First-principles data

We ran rVV10 on a neutral In vacancy (V_{In}) (site 7 of 7) in In7GaSe8 [No. 156] (48 atoms/cell) and found that its computed E_gap (HOMO-LUMO) is 0.000 eV. When In4P2AsSb [P-4m2] is calculated with DFT-LDA, the computed E_gap (HOMO-LUMO) is 0.000 eV. When Br substituting for Se in rock-salt SnSe [Fm-3m] (1 in 16) is calculated with DFT (PBEsol), the computed E_gap (HOMO-LUMO) is 0.000 eV. We ran HSE06 hybrid DFT on a neutral In vacancy (V_{In}) (site 6 of 6) in In6P2As3Sb [No. 1] (24 atoms/cell) and found that its computed E_gap (HOMO-LUMO) is 0.000 eV.